Simulation summary

When the (010) surface of Y2Ni2Ga (space group Immm) (13.2 Å film) is calculated with r2SCAN+rVV10, the calculated band-gap energy is 0.0 eV.
We ran r2SCAN on LaTiGe(100) surface (space group P4/nmm) (6.2 Å film) and found that its average DOS within approximately ±0.2 eV of the Fermi level is 0.817 states/eV per atom, its spin polarization P close to the Fermi level is -25.30 % and its maximum site-projected spin moment is 0.846 μB.
We ran HSE06 on IrCo(001) surface (space group I4₁/amd) (5.6 Å film) (remark: doubtful: it includes the strain energy of another functional's geometry) and found that its surface energy γ is 2.3 J m-2.
When Li2H6SO3 (space group Amm2) is calculated with PBEsol+D3, the harmonic mean of the directional hole effective masses is 1.171 mₑ.
When PtNiGa(100) surface (space group C2/m) (12.0 Å film) is calculated with HSE06, the WF is 4.7 eV.
We ran PBEsol+DMFT on neutral Cr_Nb in Nb₂MoCrN₄ (space group C2/m) (32-atom cell) and found that its largest screened d-shell local moment in the paramagnetic phase is 2.673 μB and its max. instantaneous d moment is 2.955 μB.
When Te_Bi in RhBiS (space group P2₁3) (1 in 8) is calculated with r2SCAN, the cell length a is 6.182 Å, the ⟨d_NN⟩ (dopant site, 4-fold coordination) is 2.601 Å and the ΔV_atom/V_atom is -0.129 %.
When Zr₄TaN₄(001) surface (space group I4/m) (6.9 Å film) is calculated with r2SCAN, the WF is 3.0 eV.
We ran mBEEF on Rb₂ScSbTe₄ (space group P2/m) and found that its m_e* is 0.24 mₑ.
When MoVC₂(10-10) surface (space group P-3m1) (5.0 Å film) is calculated with HSE06, the calculated band-gap energy is 0.0 eV.
We ran MACE-MPA-0 (machine-learned potential) on MgRh₂Bi₄ (space group R-3m) (remark: without LO-TO splitting) and found that its highest Γ-point phonon frequency is 215 1/cm.
When Pd₆AgBi (space group P4/mmm) is calculated with r2SCAN, the cell length a is 5.644 Å, the unit cell dimension c is 4.096 Å, the mass per unit volume is 12.16 g/cm^3, the mean nearest-neighbour (NN) spacing is 2.804 Å and the average distance from Pd to its 12 nearest neighbors is 2.847 Å.
When As_Se in LiHSe (space group Cc) (1 in 24) is calculated with r2SCAN+rVV10 (remark: doubtful: the result may have an error that comes from the set-up or the analysis), the maximum site-projected spin moment is 0.100 μB.
When Bi substituting for Al in B2 RuAl (space group Pm-3m) (1 in 16) is calculated with HSEsol, the average DOS within approximately ±0.4 eV of the Fermi level is 0.546 states/eV per atom.
When Au substituting for Mg in MgO (space group Fm-3m) (1 in 16) is calculated with HSE06 (remark: doubtful: it includes the strain energy of another functional's geometry), the substitution energy is 8.3 eV.
We ran PBEsol on the (10-10) surface of Pd5Sn (space group R32) (6.9 Å film) and found that its surface energy γ is 1.8 J m-2.
We ran LDA on the (010) surface of SrAgBiSe3 (space group P21/m) (6.3 Å film) and found that its conduction band minimum below the vacuum level is 4.1 eV.
We ran r2SCAN on TaIrZn₂ (space group I-4m2) and found that its calculated maximum bandgap in the neighbourhood of the Fermi energy is 0.205 eV and its calculated highest occupied to lowest unoccupied eigenvalue gap is 0.205 eV.
We ran vdW-DF3-opt2 on Ti_Sn in A15 V₃Sn (space group Pm-3n) (12.5% Ti) and found that its average DOS within approximately ±0.4 eV of the Fermi level is 1.300 states/eV per atom.
When a (0001) film of CoNi2 (about 12 Å thick ({111} on the underlying cubic axes), with Fe for the outermost Ni) is calculated with PBEsol, the WF is 5.3 eV.
When Sr₂Pd₄As₃(100) surface (space group I-4m2) (4.3 Å film) is calculated with PBEsol, the surface energy γ is 1.1 J m-2.
We ran OFR2 on TiWCr₂N₂(110) surface (space group P4mm) (8.3 Å film) and found that its average DOS within approximately ±0.2 eV of the Fermi level is 0.438 states/eV per atom.
We ran vdW-DF2 on the (11-20) surface of La3Pd2Ag (space group R-3c) (11.5 Å film) and found that its average DOS within approximately ±0.2 eV of the Fermi level is 1.067 states/eV per atom.
We ran PBEsol on FePdNi₄ (space group C2/m) and found that its cell length a is 7.968 Å, its cell length b is 3.534 Å, its unit cell dimension c is 5.083 Å, its mass per unit volume is 9.727 g/cm^3, its mean nearest-neighbour (NN) spacing is 2.470 Å and its β (conventional cell) is 108.7 °.
When Mo4Al3 (space group I4/mmm) is calculated with HSE06, the average DOS within approximately ±0.4 eV of the Fermi level is 0.371 states/eV per atom.
We ran vdW-DF on ThCr2Si2-type BaRu₂As₂(101) surface (space group I4/mmm) (11.8 Å film) (remark: doubtful: it includes the strain energy of another functional's geometry) and found that its surface energy γ is 1.2 J m-2.
We ran PBEsol on CuAg₃Al₄O₈ (space group R-3m) and found that its E_f is -2.0 eV per atom.
We ran PBEsol on Rb₂AgAuH₆ (space group I4/mmm) and found that its calculated maximum bandgap in the neighbourhood of the Fermi energy is 1.613 eV and its calculated highest occupied to lowest unoccupied eigenvalue gap is 1.613 eV.
We ran HSE06 on HfRhNiZn(100) surface (space group I-4m2) (4.0 Å film) and found that its average DOS within approximately ±0.2 eV of the Fermi level is 0.527 states/eV per atom.
When a film, in (100) orientation, of ordered Cs₀.₆Rb₀.₄I (about 8 Å thick ({211} on the underlying cubic axes)) is calculated with r2SCAN, the conduction band minimum below the vacuum level is 1.5 eV.
When the (11-20) surface of KSmS2 (space group R-3m) (4.1 Å film) is calculated with HSE06 (remark: doubtful: it includes the strain energy of another functional's geometry), the surface energy γ is 0.2 J m-2.
We ran HSE06 on Pt₃Pd₂Zn₄(11-20) surface (space group P-3m1) (8.5 Å film) and found that its calculated band-gap energy is 0.0 eV.